## cubic Ti6OsPt in Pm-3
PBE results
B0: 160 GPa

## Cs2LiCeBr6 in Fm-3m
r2SCAN+U results
B0: 19 GPa

## B2 MnRh
r2SCAN results
B0: 174 GPa

## TaOs3 in P63/mmc
PBE results
B0: 333 GPa

## hexagonal LuZnSn in P6_3/mmc
r2SCAN results
B0: 73 GPa

## monoclinic CsMnAu4Zn3 in Cm
r2SCAN results
B0: 67 GPa

## monoclinic thallium selenate in C2
r2SCAN+rVV10 results
B0: 33 GPa

## monoclinic ReNF in P2_1/c
r2SCAN results
B0: 206 GPa

## Li2MnO3 in Immm
r2SCAN results
B0: 134 GPa

## AgOsF6 in R-3
r2SCAN results
B0: 15 GPa

## tetragonal Gd2InGe2 in P4/mbm
r2SCAN results
B0: 69 GPa

## Heusler Ni2TiGa
r2SCAN results
B0: 185 GPa

## trigonal Rb2Ag7 in P-3m1
r2SCAN results
B0: 44 GPa

## rhombohedral Ta3Nb3Sn2 in R-3
PBE results
B0: 171 GPa

## orthorhombic PtGeSe in Pca2_1
r2SCAN results
B0: 134 GPa

## hexagonal TiMnP in P-62m
r2SCAN results
B0: 131 GPa

## LaAgSn in F-43m
r2SCAN results
B0: 66 GPa

## rhombohedral MgMnAl2O6 in R3
r2SCAN+U results
B0: 225 GPa

## tetragonal calcium silicon nitride in I-42d
r2SCAN+rVV10 results
B0: 152 GPa

## tetragonal W5SiB2 in I4/mcm
PBE results
B0: 303 GPa

## tetragonal Ti2In3 in P4/m
r2SCAN results
B0: 97 GPa

## Cu3ScAl4O12 in Im-3
r2SCAN results
B0: 237 GPa

## orthorhombic VMnSi4 in Cmmm
r2SCAN results
B0: 202 GPa

## rock-salt cobalt(II) oxide
r2SCAN+U results
B0: 194 GPa
observed: bulk modulus 191 GPa (halite, 298 K, isothermal)